DFT results

La-doped anatase TiO$_{2}$ with 2 La substituting for Ti and 1 oxygen vacancy per 12 formula units (lowest-energy configuration found, zero stress) was studied in DFT (PBEsol) (remark: the same calculation in r2SCAN+rVV10 missed its lab check; the rutile cell is probably only metastable; the rutile cell is partly reconstructed; the rutile cell can't hold a distortion that may lower it; the anatase cell is partly reconstructed; these methods wrongly put other TiO2 phases below rutile), where its energy relative to the rutile phase equals -82.7 meV per formula unit.

Within transition-state theory on optB88-vdW//r2SCAN+rVV10, the reaction [C4H12NSi]* + Ru(cymene)(chd) → [C4H12NSi]Ru(cymene)* + chd (Ru(cymene)(chd) = (1,3-cyclohexadiene)(p-cymene)ruthenium) at a full inhibitor layer of bis(dimethylamino)dimethylsilane (bound by SiMe2(NMe2)2 + H* → SiC4H12N* + C2H7N; 0.7 per nm²) on SiOCH, modeled as methylated amorphous SiO$_{2}$ with 2.8 Si-CH$_{3}$ and 1.4 OH per nm² (1.45 nm² slab cell, gas phase at 10 Pa) (remark: not checked against measurements; from a constrained structure, not a true saddle; one patch of a glass that a learned potential made; the products lie above the transition state; the slab may have a lower form; the top may be a constrained point on the way into the layer; with estimated vibrations) is found to have a log10 of the net rate per site in s⁻¹, ignoring competing reactions (150 °C) of -22.9, a log10 of the net rate per site in s⁻¹, ignoring competing reactions (250 °C) of -18.6 and a log10 of the net rate per site in s⁻¹, ignoring competing reactions (350 °C) of -15.6.

Within scalar-relativistic LDA, a pair of neutral La and Ir atoms in vacuum (lowest state found, referenced to the free atoms) (remark: not checked against measurements; lacks spin-orbit coupling, which matters here) is found to have an interaction energy (1.8 Å apart) of -4.876 eV and an interaction energy (2 Å apart) of -8.703 eV.

Within harmonic transition-state theory on RPBE//rev-vdW-DF2, the reaction Ir(EtCp)(cod)* → Ir(EtCp)* + cod* on Si-terminated IrSi(011) (axes b < a < c) (cod: 1,5-cyclooctadiene) (remark: the path may rise further; the barrier may be far too high, as the path may not begin at the reactant's lowest pose; only an estimate, as no saddle converged) is found to have a log10 of the backward rate constant in s⁻¹ (300 °C, per site at unit coverages) of -7.6 and a log10 of the reaction probability per collision from the gas (300 °C) of -16.8.

Cleavage through a sheet of Li on Rh sites in the (111) plane of Rh (Fm-3m) (4.0 Li per nm² or 1 per 4 primitive cells of the plane, neutral cell, cut between atomic planes 2.19 Å apart, with Li in the crystal before cleaving) was studied in r2SCAN meta-GGA, where its Bader charge of Li equals 0.85 e, its shortest Li-Rh distance equals 2.677 Å and its expansion normal to the sheet equals -0.02 Å.

interstitial hydrogen close to the interface between Al$_{2}$O$_{3}$ and GaN(0001) (a-Al$_{2}$O$_{3}$/GaN(000-1) (N face) interface 2, 2.0 Å into the a-Al$_{2}$O$_{3}$, 1 O bonded at q = +1, 2 Al bonded at q = -1) was studied in TASK (remark: one site in one model; one charge is only metastable; the same calculation in HSE06 missed its lab check), where its transition level above valence band of GaN (+1/0) equals 3.71 eV.

interstitial O in non-crystalline InGaZnO$_{4}$ (site hosting a peroxo group at net defect charge 0, with Ga–O (1.84 Å) and In–O (2.18 Å) bonds to one atom and two Zn–O bonds (1.98, 2.02 Å) to the other) was studied in r2SCAN meta-GGA (remark: a learned potential made the glass; not checked against measurements, and a related check on crystals missed; the RPA puts such levels lower in energy; one site in one model), where its transition level below conduction band (0/-2) equals 0.87 eV.

Within r2SCAN meta-GGA, orthorhombic YPdSn (Pnma, No. 62) (lattice parameters b < a < c) is found to have a lattice constant a of 7.231 Å, a lattice constant b of 4.614 Å and a lattice constant c of 7.936 Å.

the bcc Mo(110) / FeB-type HfSi(010) junction (listed from the bottom up, matched at 10:2 surface cells, strained by up to 2.8%, each crystal's close-packed rows turned from the last one's by 4°) was studied in RPBE (remark: the same calculation in r2SCAN missed its lab check; an idealized interface; a lower structure may exist), where its work of adhesion (between the lower Mo and the upper HfSi) equals 3.13 J/m².

H impurity at the (10-11) symmetric tilt boundary with [1-210] tilt axis in hexagonal close-packed Ru (one segregated atom for every 0.66 nm² of boundary) was studied in r2SCAN meta-GGA (remark: this method missed its lab check), where its segregation energy from an interstitial site in bulk Ru (negative if bound) (most stable site) equals -0.06 eV.

Within r2SCAN meta-GGA, Au on In's site in bixbyite In2O3 (Ia-3) (on the 8a site with 6 O neighbours at a mean 2.18 Å) (remark: this charge state isn't settled) is found to have a distance from the Au atom to its nearest neighbour, O (charge +2) of 2.03 Å, a displacement of the Au atom from the lattice site (charge +2) of 0.01 Å, a distance from the Au atom to its nearest neighbour, O (charge +1) of 2.05 Å, a displacement of the Au atom from the lattice site (charge +1) of 0.00 Å, a distance from the Au atom to its nearest neighbour, O (charge 0) of 2.05 Å and a displacement of the Au atom from the lattice site (charge 0) of 0.00 Å.

Within ωB97M-V//ωB97X-D3(BJ), the F⁻ + HfCl⁺ ion-pair channel of gas-phase HfFCl under electron impact (remark: not checked against measurements; spin-contaminated) is found to have a thermochemical threshold energy at 0 K of 10.46 eV.

an added Ru atom in a-HfAl$_{2}$O$_{5}$ (Fermi level at the middle of the band gap) was studied in HSE06 on r2SCAN geometries (remark: not checked against measurements; a learned potential made the glass), where its most stable charge state equals 2 e.

Within HSE06 hybrid DFT, As on O's site in monoclinic HfO2 (P21/c) (on the O site with 4 Hf neighbours at a mean 2.20 Å, net spin 0 μB at charge +3 and 1 μB at charge +2, in a metastable form at charge +2) (remark: it has rearranged away from the named sites; one charge is never the lowest (negative U)) is found to have a transition level above valence band (+3/+2) of 3.81 eV and a transition level below conduction band (+3/+2) of 1.91 eV.

dissociative ionization of gas-phase ICl$_{3}$ by electron impact to give ICl$_{2}$⁺ + Cl + 2e⁻ was studied in CCSD(T)//ωB97X-D3(BJ) (remark: not checked against measurements), where its thermochemical threshold energy at 0 K equals 10.48 eV.

Within unimolecular rate theory on ωB97M-V//PBE0-D3(BJ), gaseous Ir(EtCp)(chd) (10 Pa in 100 Pa of N2, chd: 1,3-cyclohexadiene) (remark: this method missed its lab check on main-group rates; faster routes may be missing) is found to have a log10 of an upper bound on the total one-step unimolecular decomposition rate in s⁻¹ (100 °C) of -29.0, a log10 of an upper bound on the total one-step unimolecular decomposition rate in s⁻¹ (200 °C) of -18.7, a log10 of an upper bound on the total one-step unimolecular decomposition rate in s⁻¹ (300 °C) of -12.1, a log10 of an upper bound on the total one-step unimolecular decomposition rate in s⁻¹ (400 °C) of -7.4 and a temperature at which an upper bound on the total one-step unimolecular decomposition rate reaches 0.01 s⁻¹ of 570 °C.

gaseous MePO3H2 (name: methylphosphonic acid) was studied in B2GP-PLYP-D3(BJ)//ωB97X-D3(BJ), where its vertical ionization energy equals 11.11 eV.

Within HSE06 hybrid DFT, near-interfacial V_O defect with one N atom added, a-HfO$_{2}$ on a-InGa$_{3}$Zn$_{2}$O$_{8}$ (in the amorphous HfO$_{2}$, 0.2 Å away from interface 1) (remark: one site in one model) is found to have a net spin moment (charge state +2) of 1 μB, a length of the N atom's shortest bond, to O (charge state +2) of 1.319 Å, an intrinsic atomic orbital (IAO) charge of the N atom (charge state +2) of -0.32 e and a largest Hirshfeld spin of one atom, on N (charge state +2) of 0.62 μB.

Within RPBE//r2SCAN+rVV10, the ligand transfer F* + Si(CH3)4 → CH3* + SiF(CH3)3, which hands CH3 to the added Al atom (originally bonded to 5 F) on α-AlF$_{3}$(01-12) with an added AlF$_{3}$ monomer (periodic surface cell, 1.92 nm² in area) (remark: r2SCAN+rVV10 missed its lab check on barriers; a higher saddle may lie on the way; the barrier may be largely the molecule's release from another site; the product has a lower form) is found to have an overall barrier (largest rise from any state to a later one, desorption included) of 1.47 eV.

Within optB88-vdW//rev-vdW-DF2, Al(iPr-amd) adsorbed on Cu(111) (iPr-amd: N,N'-diisopropylacetamidinate) (remark: the same calculation in rev-vdW-DF2 missed its lab check) is found to have a formation energy (against Al(s), CH4(g), NH3(g) and H2(g)) of 4.11 eV.

B19 MoRh (Pmma) (r2SCAN structure, axes b < a < c) was studied in LAK (remark: the lattice has imaginary phonons at 295 K in one or more functionals), where its mean Fermi velocity equals 6.37 ×10⁵ m/s.

orthorhombic SrNiIn$_{4}$ (Cmcm, No. 63) (r²SCAN geometry, a < c < b setting) was studied in r2SCAN meta-GGA, where its ballistic conductance per area (across the (111) plane) equals 0.521 ×10¹⁵ S/m².

TiCl$_{4}$ adsorbed on AlN(0001) with OH on 3/4 of the top Al atoms and H$_{2}$O on the remaining 1/4 (non-dissociative adsorption, θ = 1.00 nm⁻²) was studied in r2SCAN+rVV10 (remark: the slab has an unscreened polarization field; the surface is metastable, as it has a lower form; a bond of the surface opens), where its shortest bond from adsorbate Ti to surface O equals 2.24 Å, its shortest hydrogen bond (O-H···Cl, from the surface's H to the acceptor) equals 2.20 Å and its largest change in Ti-Cl bond length on adsorption equals 0.072 Å.

wurtzite Al$_{0.75}$Sc$_{0.25}$N doped with Zr (6.25% of cation sites), charge-compensated by cation vacancies (2.08% of cation sites) ((0001) film, ε$_{xx}$ = ε$_{yy}$ = -3%, single SQS cell (Al$_{32}$Sc$_{12}$Zr$_{3}$N$_{48}$), single ferroelectric domain) was studied in DFT-LDA (remark: the same calculation in r2SCAN+rVV10 missed its lab check), where its piezoelectric constant d33,f of a clamped film (along its normal) equals 8.59 pm/V.

Within ωB97M-V with measured sublimation enthalpies and rev-vdW-DF2's formation energy of the solid, the reaction Ti(N(CH3)2)4(g) + Si2H6(g) → TiSi2(s) + 4 CH3NCH2(g) + 5 H2(g) (remark: this method missed its lab check) is found to have a reaction enthalpy at 298 K of 3.16 eV.

Within r2SCAN+rVV10, the AbA BcB stacking state of parallel-aligned bilayer H-MoTe$_{2}$ (under +4% biaxial strain, stacking listed bottom to top, anions in uppercase) (remark: not checked against measurements) is found to have an electron transfer from the lower layer to the upper of 2.26 ×10¹² cm⁻².

Within transition-state theory on rev-vdW-DF2//r2SCAN+rVV10, the reaction [C2H3O2]* + Ru(tmm)(CO)3 → [C2H3O2]Ru(tmm)(CO)2* + CO (Ru(tmm)(CO)3 = tricarbonyl(trimethylenemethane)ruthenium) at a full inhibitor layer of acetic acid (bound by AcOH → C2H3O2* + ½ H2; 6.8 per nm²) on clean Co(0001) (1.47 nm² slab cell, gas phase at 10 Pa) (remark: not checked against measurements; from a constrained structure, not a true saddle; with estimated vibrations) is found to have a Arrhenius activation energy of the reaction from the adsorbed state (250 °C) of 2.00 eV, a log10 of the rate constant of the reaction from the adsorbed state in s⁻¹ (250 °C) of -6.8, a log10 of the reverse rate constant in s⁻¹ (250 °C) of 5.0 and a log10 of the reaction probability per collision (250 °C) of -21.5.

Pd on Mo's site in 2H-MoS2 (P63/mmc) (in the growth that favours it most, with chemical potentials relative to the elements of -0.85 eV for Pd and -2.79 eV for Mo) was studied in r2SCAN+rVV10 with HSE06 band edges (remark: a lower state may be missing; not checked against measurements), where its formation energy with Fermi level at valence band top (charge -1) equals 3.92 eV, its formation energy with Fermi level at valence band top (charge -2) equals 5.25 eV and its formation energy with Fermi level in mid gap equals 3.18 eV.

hexagonal Nb$_{2}$CP (P6$_{3}$/mmc, No. 194) (r2SCAN lattice parameters and atomic positions) was studied in HSE06 + Boltzmann transport with a constant mean free path (remark: the same calculation in r2SCAN missed its lab check), where its apparent carrier density from the size of the mean Hall coefficient at 295 K equals 5.68 ×10²² cm⁻³ and its Hall mobility at 295 K per nm of mean free path equals 0.873 cm²/(V s).

Within harmonic transition-state theory on rev-vdW-DF2, MoO$_{2}$(ads) → MoO(ads) + O(ads) on Mo(110) at an O precoverage of 10.7 nm⁻² (slab area 1.12 × 10⁻¹⁴ cm² per cell) (remark: this method missed its lab check on clean surfaces' barriers; the layer rearranges into a higher form than its reference, and a lower one may exist; the layer has a lower arrangement that the search missed; the barrier may be too high, as the path starts above the reactants' lowest state; the saddle has no imaginary mode on a rigid slab; the barrier may be too low, as DFT didn't follow the whole path) is found to have a log10 of the forward rate constant in s⁻¹ (200 °C) of 2.6, a log10 of the forward rate constant in s⁻¹ (300 °C) of 4.2 and a log10 of the forward rate constant in s⁻¹ (400 °C) of 5.3.

Within r2SCAN meta-GGA, an O vacancy holding one H in amorphous Ga-Zn oxide (Ga:Zn = 2:1) (charge +1, with H bonded to Zn at 1.64 Å, Ga at 1.69 Å, and 2.31 Å from the nearest O) (remark: a learned potential made the glass; this method's wavenumbers just missed their lab check) is found to have a highest harmonic wavenumber of H of 1680 cm-1 and a Bader charge of H of -0.45 e.

Within scalar-relativistic r2SCAN, a pair of neutral K and Pb atoms in vacuum (lowest electronic state found, positive when Pb carries the partial positive charge) is found to have a dipole moment (0.7 Å apart) of -2.26 D, a dipole moment (0.8 Å apart) of -1.46 D, a dipole moment (0.9 Å apart) of -2.86 D, a dipole moment (1 Å apart) of -3.72 D, a dipole moment (1.1 Å apart) of -4.72 D and a dipole moment (1.2 Å apart) of -5.60 D.